Calculated properties

CdPTe3 (C2/m), -4.5% biaxial strain in the (001) plane
functional: PBE+D3(BJ)
longest distance from Cd to its first shell of neighbours: 2.957 Å
strain normal to the (001) plane: 2.435 %

ordered Mg$_{0.6}$Cd$_{0.4}$O (Immm), +2% isotropic strain within the (001) plane
functional: DFT-PBEsol
longest distance from Cd to its first shell of neighbours: 2.392 Å
strain normal to the (001) plane: -1.400 %

Mg$_2$CdO$_3$ (Immm), +3% isotropic strain within the (001) plane
functional: DFT-PBEsol
longest distance from Cd to its first shell of neighbours: 2.330 Å
strain normal to the (001) plane: -1.744 %

Mg4CdZnAs4 (Pm), -1.5% biaxial strain in the (100) plane
functional: DFT-PBEsol
longest distance from Cd to its first shell of neighbours: 3.046 Å
strain normal to the (100) plane: 1.192 %

Cd3Ga2SnO8 (Cm), -1% biaxial strain in the (100) plane
functional: DFT-PBE
longest distance from Cd to its first shell of neighbours: 2.821 Å
strain normal to the (100) plane: 0.925 %

ordered Cd$_{0.4}$Zn$_{0.6}$Se$_{0.8}$Te$_{0.2}$ (Imm2), -3% isotropic strain within the (001) plane
functional: DFT-PBE
longest distance from Cd to its first shell of neighbours: 2.803 Å
strain normal to the (001) plane: 3.565 %

Mg2CdSn5O8 (Pm), at 2 GPa
functional: r2SCAN+D3(BJ)
longest distance from Cd to its first shell of neighbours: 2.276 Å
change in volume: -4.724 %

Cd6S3Se2Te (Cm), -0.5% uniaxial strain along [100]
functional: DFT (LDA)
longest distance from Cd to its first shell of neighbours: 2.750 Å
mean transverse strain: 0.187 %

ordered Mg$_{0.75}$Cd$_{0.125}$Zn$_{0.125}$O (P2/m), +0.5% isotropic strain within the (010) plane
functional: DFT (r2SCAN)
longest distance from Cd to its first shell of neighbours: 2.284 Å
strain normal to the (010) plane: -0.268 %

MgCdZn2S4 (Pm), +3% biaxial strain in the (001) plane
functional: DFT-PBE
longest distance from Cd to its first shell of neighbours: 2.576 Å
strain normal to the (001) plane: -2.222 %

PbCdTe2 (C2/m), -1% biaxial strain in the (001) plane
functional: DFT-PBE
longest distance from Cd to its first shell of neighbours: 3.157 Å
strain normal to the (001) plane: 0.921 %

ordered Cd$_{0.25}$Zn$_{0.75}$O (Cm), -1% isotropic strain within the (100) plane
functional: DFT-PBEsol
longest distance from Cd to its first shell of neighbours: 2.182 Å
strain normal to the (100) plane: 1.081 %

NaCdSb (Pnma), +0.8% isotropic strain within the (001) plane
functional: DFT-PBEsol
longest distance from Cd to its first shell of neighbours: 2.968 Å
strain normal to the (001) plane: -0.668 %

ordered Mg$_{0.25}$Cd$_{0.25}$Zn$_{0.5}$O (Cm), -2% isotropic strain within the (001) plane
functional: DFT-PBE
longest distance from Cd to its first shell of neighbours: 2.195 Å
strain normal to the (001) plane: 2.192 %

CsYCdSe3 (Cmcm)
functional: DFT-PBEsol
longest distance from Cd to its first shell of neighbours: 2.660 Å